First-principles data

crystal & symmetry & case & theory & remark & ionization potential (IP) [eV] & lab value \\
\hline
cubic LaOF & No. 216 & (110) surface & r²SCAN & - & 5.15 & - \\
layered antiperovskite Na$_4$OI$_2$ & - & (001) surface & r²SCAN & - & 4.79 & - \\
CrCuP$_2$S$_6$ & No. 5 & (001) surface & r²SCAN+rVV10 & - & 5.57 & - \\
AgCuAl2S4 & I-42m & (102) surface & r²SCAN & - & 5.70 & - \\
Li$_{12}$Na$_3$KSi$_4$O$_{16}$ & No. 87 & (001) surface & r²SCAN & - & 4.92 & - \\
NaSrCaSi4O10F(110) slab & P-1 & - & r²SCAN & - & 5.18 & - \\
Na$_3$SbTe$_3$ & No. 198 & (100) surface & r²SCAN+rVV10 & - & 4.91 & - \\
MgSi$_2$B$_2$O$_8$ & No. 2 & (100) surface & r²SCAN+rVV10 & - & 7.59 & - \\
MoHgO$_4$ & No. 88 & (123) surface & r²SCAN & - & 7.75 & - \\
pyrite-type MgSe$_2$ & No. 205 & (100) surface & r²SCAN+rVV10 & - & 5.68 & - \\
SrLa4Si3O13 & P-3 & (10-10) surface & r²SCAN & - & 6.87 & - \\
MgCa$_2$O$_3$ & No. 164 & (10$\bar{1}$2) surface & r²SCAN & - & 4.43 & - \\
CuBa$_2$O$_2$Cl & No. 166 & (10$\bar{1}$4) surface & r²SCAN & - & 3.45 & - \\
GdS$_2$H & No. 166 & (0001) surface & r²SCAN+rVV10 & - & 4.92 & - \\
HgTe & No. 216 & (100) surface & r²SCAN & - & 5.12 & HgTe (F-43m): ionisation energy 5.5 eV (photoelectric threshold) \\
ordered Mg$_{0.4}$Cd$_{0.6}$Se & No. 36 & (100) surface & r²SCAN & - & 6.37 & - \\
CdTmCsSe$_3$ & No. 63 & (010) surface & r²SCAN+rVV10 & 4f levels left out & 3.03 & - \\
In$_2$SrS$_4$ & No. 74 & (001) surface & r²SCAN & - & 6.44 & - \\
clinopyroxene-type VLiO$_3$ & - & (110) surface & r²SCAN+rVV10 & - & 8.63 & - \\
ZnAlSbTe & Pmn21 & (010) surface & r²SCAN & - & 4.96 & - \\
bismutocolumbite (NbBiO$_4$) & - & (010) surface & r²SCAN & - & 5.56 & - \\
TaFeTe$_3$ & No. 11 & (100) surface & r²SCAN+rVV10 & - & 4.73 & - \\
Sn$_3$In$_4$O$_{12}$ & No. 2 & (112) surface & r²SCAN & - & 7.02 & - \\
alpha-AlBaF$_5$ & - & (001) surface & r²SCAN & - & 7.56 & - \\
AlBiSe$_3$ & No. 40 & (010) surface & r²SCAN+rVV10 & - & 6.09 & - \\
GaMg$_2$AgSe$_4$ & No. 121 & (102) surface & r²SCAN & - & 5.85 & - \\
MoO$_3$-II & No. 11 & (001) surface & r²SCAN+rVV10 & - & 8.88 & MoO3 (Pnma): ionisation energy 9.5 eV \\
GaMgAgTe$_3$ & No. 122 & (110) surface & r²SCAN+rVV10 & - & 5.62 & - \\
B$_4$PF$_9$ & No. 62 & (100) surface & r²SCAN & - & 7.85 & - \\
Ba$_3$P$_2$Se$_4$O$_4$ & No. 2 & (001) surface & r²SCAN & - & 5.20 & - \\
GaTeI & Pnma & (010) surface & r²SCAN+rVV10 & - & 5.98 & - \\
ZnMg$_2$SeS$_2$ & No. 36 & (110) surface & r²SCAN & - & 6.65 & - \\